Computed values

## perovskite-type LuRh<sub>3</sub>B
r²SCAN results
formation energy per atom: -0.9 eV per atom

## Ba<sub>2</sub>MnReO<sub>6</sub> (Fm-3m, No. 225)
r²SCAN results
crystal density: 7.47 g cm⁻³
signed distance to the hull of all other phases (positive above): -11 meV per atom
E<sub>coh</sub>: 5.70 eV per atom
electronic DOS g(E<sub>F</sub>): 0.31 per eV per atom

## Ca<sub>2</sub>CrOsO<sub>6</sub> (P2<sub>1</sub>/m, No. 11)
r2SCAN linear response, mean field results
mean-field T_N from linear-response exchange constants: 500 K

## Ba<sub>2</sub>MgWN<sub>4</sub> (I-4, No. 82)
HSE06 results
magnetic moment per atom: 0.0 Bohr magnetons per atom

## Li2MgGe (Fm-3m)
r²SCAN results
G: 28 GPa
Young's modulus: 68 GPa

## Ta<sub>3</sub>CoB<sub>4</sub> (Immm, No. 71)
PBE results
B<sub>0</sub>: 258 GPa

## dicopper sulfate (Fddd, No. 70)
r²SCAN results
cell volume per atom: 13 Å³ per atom

## CrSbF<sub>8</sub> (C2/c, No. 15)
r2SCAN+U results
remark: the magnetic order is undecided
max. atomic moment: 2.42 μ_B
volume magnetization μ<sub>0M</sub>: 0.21 T
E(lowest non-FM order) − E(FM): 0.0 meV per magnetic atom

## CaMn<sub>2</sub>As<sub>2</sub> (I4/mmm, No. 139)
r²SCAN results
max. atomic moment: 3.81 μ_B
volume magnetization μ<sub>0M</sub>: 0.00 T
E(lowest non-FM order) − E(FM): -393 meV per magnetic atom

## PbMn<sub>2</sub>O<sub>4</sub> (P-1, No. 2)
r2SCAN+U+rVV10 results
formation energy per atom: -1.8 eV per atom

## KSbF6 (R-3)
HSE06 results
calculated band gap E<sub>g</sub>: 7.7 eV

## HfTiO4 (P2/c)
HSE06 results
calculated band gap E<sub>g</sub>: 4.5 eV
expt.: HfTiO4 (orthorhombic, Pbcn): optical gap = 3.42 eV (film, annealed, indirect allowed transition, XPS Hf:Ti 0.38:0.62, optical absorption)

## Pb<sub>2</sub>(C<sub>2</sub>O<sub>4</sub>)F<sub>2</sub> (C2/m, No. 12)
r2SCAN+rVV10 results
cell volume per atom: 14 Å³ per atom

## PbPdF6 (R-3)
r²SCAN results
calculated band gap E<sub>g</sub>: 1.2 eV

## double perovskite Ca<sub>2</sub>FeWO<sub>6</sub> (P2<sub>1</sub>/c, No. 14)
PBE results
formation energy per atom: -2.4 eV per atom

## barium tin tetrafluoride (P2<sub>1</sub>/c, No. 14)
r²SCAN results
magnetic moment per atom: 0.0 Bohr magnetons per atom

## Th<sub>2</sub>AsH<sub>3</sub> (P-3m1, No. 164)
r²SCAN results
magnetic moment per atom: 0.0 Bohr magnetons per atom

## TlBa<sub>2</sub>CuO<sub>5</sub> (Tl-1201)
r²SCAN results
magnetic moment per atom: 0.0 Bohr magnetons per atom

## CaFeOS (P6<sub>3</sub>mc, No. 186)
PBE results
formation energy per atom: -1.6 eV per atom

## Cu2GaAlSe4 (P-42c)
HSE06 results
calculated band gap E<sub>g</sub>: 1.6 eV
expt.: CuAl0.5Ga0.5Se2 (alloy): band gap = 2.21 eV (single crystal, 10 K, from A exciton series, wavelength-modulated reflectivity)

## Cs3LuCl6 (P21/c)
PBE results
calculated band gap E<sub>g</sub>: 5.1 eV

## U<sub>3</sub>O<sub>7</sub>(OH)<sub>4</sub> (P1, No. 1)
r2SCAN+rVV10 results
cell volume per atom: 13 Å³ per atom

## NaLiTiO<sub>3</sub> (C2, No. 5)
HSE06 results
cell volume per atom: 10 Å³ per atom

## Hf2SrBaTe6 (Pmn2_1, orthorhombic)
HSE06 results
calculated smallest direct gap: 0.27 eV